Calculated properties

[PBEsol ΔSCF on r²SCAN+rVV10 geometries] hydroxylated monoclinic HfO2(-111), with 2.3 terminal OH and 2.3 bridging OH per nm², Hf atom (in C6H18HfN3; bonded to 3 N, and to 2 O of the surface) of the adsorbed product of the step O-H* + HfCp(NMe2)3 → O-Hf(NMe2)3* + CpH, coverage 0.76 per nm² (remark: not checked against measurements; the product may have lower forms; less sure for a transition metal in a compound): Hf 4f7/2 core-level shift relative to Hf bonded to 3 N and 5 C in gas-phase HfCp(NMe2)3 = 0.13 eV